Simulation summary

* Co1−xRhx (x = 0.254) in Fm-3m, cubic, randomly substituted solid solution: DFT-r2SCAN mean separation between nearest-neighbor cobalt atoms 2.54 Å, avg. NN spacing (Co–Rh) 2.57 Å, mean separation between nearest-neighbor rhodium atoms 2.64 Å
* Zn0.75Cr0.25O in P63/mmc, random alloy: DFT-r2SCAN avg. NN spacing (Zn–O) 2.08 Å, avg. NN spacing (Cr–O) 2.10 Å
* LuAg3Au in I4/m, random alloy: DFT-r2SCAN avg. NN spacing (Lu–Ag) 3.00 Å, avg. NN spacing (Lu–Au) 2.93 Å, mean separation between nearest-neighbor silver atoms 2.96 Å, avg. NN spacing (Ag–Au) 2.98 Å, mean separation between nearest-neighbor gold atoms 3.02 Å
* FexNi1−xSi (x = 0.75) in P213, cubic, randomly substituted solid solution: DFT-r2SCAN mean separation between nearest-neighbor iron atoms 2.72 Å, avg. NN spacing (Fe–Ni) 2.72 Å, avg. NN spacing (Fe–Si) 2.37 Å, mean separation between nearest-neighbor nickel atoms 2.70 Å, avg. NN spacing (Ni–Si) 2.39 Å
* Sr2V0.125Ti0.875O4 in I4/mmm, random alloy: r²SCAN+U avg. NN spacing (V–O) 1.93 Å, avg. NN spacing (Ti–O) 1.96 Å
* Cu2ZnSi0.75Sn0.25S4 in Pmn21, orthorhombic, randomly substituted solid solution: DFT-r2SCAN avg. NN spacing (Si–S) 2.15 Å, avg. NN spacing (Sn–S) 2.41 Å
* Ge1−xSnx (x = 0.256) in Fd-3m, cubic, randomly substituted solid solution: DFT-r2SCAN mean separation between nearest-neighbor germanium atoms 2.49 Å, avg. NN spacing (Ge–Sn) 2.63 Å, mean separation between nearest-neighbor tin atoms 2.77 Å
* HfxPt1−xSe2 (x = 0.619) in P-3m1, trigonal, randomly substituted solid solution: r²SCAN+rVV10 avg. NN spacing (Hf–Se) 2.66 Å, avg. NN spacing (Pt–Se) 2.54 Å